Simulation summary

monoclinic BaTi(AsO₄)₂ in #12 | r2SCAN+rVV10 | elongation of the equilibrium crystal shape 1.14 | Wulff shape flatness 1.263 | area fraction of the dominant facet family in the Wulff shape 47 % | ⟨γ⟩_Wulff 0.79 J/m^2 | E_f of a 5 nm nanoparticle -2.235 eV per atom | equilibrium crystal shape (ECS) sphericity Ψ 0.89
cubic LaB₁₂ in #225 | DFT (r2SCAN) | elongation of the equilibrium crystal shape 1 | Wulff shape flatness 1 | ⟨γ⟩_Wulff 2.32 J/m^2 | E_f of a 5 nm nanoparticle -0.038 eV per atom | equilibrium crystal shape (ECS) sphericity Ψ 0.98 | proportion of the equilibrium crystal habit covered by {100} faces 0.0 %
tetragonal Nb₅Sb₄ in #87 | r2SCAN+rVV10 | elongation of the equilibrium crystal shape 1.75 | Wulff shape flatness 1 | area fraction of the dominant facet family in the Wulff shape 63 % | ⟨γ⟩_Wulff 1.214 J/m^2 | E_f of a 5 nm nanoparticle -0.157 eV per atom | equilibrium crystal shape (ECS) sphericity Ψ 0.86
Mg2Zr2Ag in I4/mmm | DFT (r2SCAN) | elongation of the equilibrium crystal shape 1 | Wulff shape flatness 1.17 | area fraction of the dominant facet family in the Wulff shape 34.5 % | ⟨γ⟩_Wulff 1.33 J/m^2 | E_f of a 5 nm nanoparticle 0.127 eV per atom | equilibrium crystal shape (ECS) sphericity Ψ 0.95
Ni3P in I-4 | DFT (r2SCAN) | elongation of the equilibrium crystal shape 1.18 | Wulff shape flatness 1 | area fraction of the dominant facet family in the Wulff shape 52 % | ⟨γ⟩_Wulff 1.667 J/m^2 | E_f of a 5 nm nanoparticle -0.293 eV per atom | equilibrium crystal shape (ECS) sphericity Ψ 0.92
tetragonal InGe₂Sb in #122 | r2SCAN+rVV10 | elongation of the equilibrium crystal shape 1 | Wulff shape flatness 1.08 | ⟨γ⟩_Wulff 0.713 J/m^2 | E_f of a 5 nm nanoparticle 0.238 eV per atom | equilibrium crystal shape (ECS) sphericity Ψ 0.95
C49 HfSi₂ | DFT (r2SCAN) | elongation of the equilibrium crystal shape 1.02 | Wulff shape flatness 1.19 | area fraction of the dominant facet family in the Wulff shape 30.6 % | ⟨γ⟩_Wulff 1.58 J/m^2 | E_f of a 5 nm nanoparticle -0.359 eV per atom | equilibrium crystal shape (ECS) sphericity Ψ 0.94
monoclinic Ti₃O₅ in #12 | r2SCAN+rVV10 | elongation of the equilibrium crystal shape 1.05 | Wulff shape flatness 1.12 | area fraction of the dominant facet family in the Wulff shape 34 % | ⟨γ⟩_Wulff 1.214 J/m^2 | E_f of a 5 nm nanoparticle -3.171 eV per atom | equilibrium crystal shape (ECS) sphericity Ψ 0.89
orthorhombic BiMoO₄ in #63 | DFT (r2SCAN) (remark: with most of the surface rearranged) | elongation of the equilibrium crystal shape 1.14 | Wulff shape flatness 1.11 | area fraction of the dominant facet family in the Wulff shape 44 % | equilibrium crystal shape (ECS) sphericity Ψ 0.937
antiperovskite Yb3SnO in Pm-3m | DFT (r2SCAN) | elongation of the equilibrium crystal shape 1 | Wulff shape flatness 1 | ⟨γ⟩_Wulff 1.131 J/m^2 | E_f of a 5 nm nanoparticle -1.589 eV per atom | equilibrium crystal shape (ECS) sphericity Ψ 0.98
Ta2Mn3Si in P63/mmc | DFT (r2SCAN) | elongation of the equilibrium crystal shape 1.13 | Wulff shape flatness 1 | area fraction of the dominant facet family in the Wulff shape 35 % | ⟨γ⟩_Wulff 2.56 J/m^2 | E_f of a 5 nm nanoparticle -0.084 eV per atom | equilibrium crystal shape (ECS) sphericity Ψ 0.97
β-MgMoO₄ | DFT (r2SCAN) | elongation of the equilibrium crystal shape 1.668 | Wulff shape flatness 1.03 | area fraction of the dominant facet family in the Wulff shape 74 % | ⟨γ⟩_Wulff 0.37 J/m^2 | E_f of a 5 nm nanoparticle -2.459 eV per atom | equilibrium crystal shape (ECS) sphericity Ψ 0.79
monoclinic Tb₆C₃Se₂ in #12 | DFT (r2SCAN) | elongation of the equilibrium crystal shape 1 | Wulff shape flatness 1.065 | area fraction of the dominant facet family in the Wulff shape 59 % | ⟨γ⟩_Wulff 0.88 J/m^2 | E_f of a 5 nm nanoparticle -0.974 eV per atom | equilibrium crystal shape (ECS) sphericity Ψ 0.84
Sm2Ru3Ge5 in P4/mnc | DFT (r2SCAN) | elongation of the equilibrium crystal shape 1 | Wulff shape flatness 1.43 | area fraction of the dominant facet family in the Wulff shape 43.5 % | ⟨γ⟩_Wulff 1.40 J/m^2 | E_f of a 5 nm nanoparticle -0.491 eV per atom | equilibrium crystal shape (ECS) sphericity Ψ 0.95
tetragonal Zr₃Al₂ in #136 | DFT (r2SCAN) | elongation of the equilibrium crystal shape 1 | Wulff shape flatness 1.04 | area fraction of the dominant facet family in the Wulff shape 24.3 % | ⟨γ⟩_Wulff 1.84 J/m^2 | E_f of a 5 nm nanoparticle -0.155 eV per atom | equilibrium crystal shape (ECS) sphericity Ψ 0.98
orthorhombic BaMnO₄ in #62 | DFT (r2SCAN) | elongation of the equilibrium crystal shape 1.05 | Wulff shape flatness 1.023 | area fraction of the dominant facet family in the Wulff shape 37 % | ⟨γ⟩_Wulff 0.37 J/m^2 | E_f of a 5 nm nanoparticle -2.162 eV per atom | equilibrium crystal shape (ECS) sphericity Ψ 0.92
cubic Sc₃SnB in #221 | r2SCAN+rVV10 | elongation of the equilibrium crystal shape 1 | Wulff shape flatness 1 | area fraction of the dominant facet family in the Wulff shape 50 % | ⟨γ⟩_Wulff 1.71 J/m^2 | E_f of a 5 nm nanoparticle -0.429 eV per atom | equilibrium crystal shape (ECS) sphericity Ψ 0.93
orthorhombic ZrMoGe in #62 | DFT (r2SCAN) | elongation of the equilibrium crystal shape 1.06 | Wulff shape flatness 1 | area fraction of the dominant facet family in the Wulff shape 28 % | ⟨γ⟩_Wulff 2.11 J/m^2 | E_f of a 5 nm nanoparticle -0.358 eV per atom | equilibrium crystal shape (ECS) sphericity Ψ 0.95
monoclinic Sr₃Mg₇Sn₄ in #12 | r2SCAN+rVV10 | elongation of the equilibrium crystal shape 1 | Wulff shape flatness 1.073 | area fraction of the dominant facet family in the Wulff shape 17 % | ⟨γ⟩_Wulff 0.82 J/m^2 | E_f of a 5 nm nanoparticle -0.293 eV per atom | equilibrium crystal shape (ECS) sphericity Ψ 0.96
orthorhombic V₅Ge in #65 | DFT (r2SCAN) | elongation of the equilibrium crystal shape 1.07 | Wulff shape flatness 1.06 | area fraction of the dominant facet family in the Wulff shape 35 % | ⟨γ⟩_Wulff 2.464 J/m^2 | E_f of a 5 nm nanoparticle 0.044 eV per atom | equilibrium crystal shape (ECS) sphericity Ψ 0.94
tetragonal SrLa₅Se₈ in #82 | r2SCAN+rVV10 | elongation of the equilibrium crystal shape 1 | Wulff shape flatness 1.009 | ⟨γ⟩_Wulff 0.81 J/m^2 | E_f of a 5 nm nanoparticle -2.186 eV per atom | equilibrium crystal shape (ECS) sphericity Ψ 0.97
HfPtSi in Pnma | DFT (r2SCAN) | elongation of the equilibrium crystal shape 1.06 | Wulff shape flatness 1.02 | area fraction of the dominant facet family in the Wulff shape 33.8 % | ⟨γ⟩_Wulff 2.04 J/m^2 | E_f of a 5 nm nanoparticle -0.903 eV per atom | equilibrium crystal shape (ECS) sphericity Ψ 0.94
trigonal RbBa₂Bi₃O₉ in #164 | DFT (r2SCAN) | elongation of the equilibrium crystal shape 1 | Wulff shape flatness 1.09 | area fraction of the dominant facet family in the Wulff shape 17 % | ⟨γ⟩_Wulff 0.78 J/m^2 | E_f of a 5 nm nanoparticle -1.672 eV per atom | equilibrium crystal shape (ECS) sphericity Ψ 0.96
Sc3TaO7 in C2221 | DFT (r2SCAN) | elongation of the equilibrium crystal shape 1.25 | Wulff shape flatness 1.11 | area fraction of the dominant facet family in the Wulff shape 52 % | ⟨γ⟩_Wulff 0.93 J/m^2 | E_f of a 5 nm nanoparticle -3.464 eV per atom | equilibrium crystal shape (ECS) sphericity Ψ 0.87